Calculated properties

Ti2PdIrSiGe in Pm, 1 + 1 superlattice by r2SCAN => average distance from Ir to its 4 nearest neighbors 2.432 Å, average distance from Pd to its 4 nearest neighbors 2.469 Å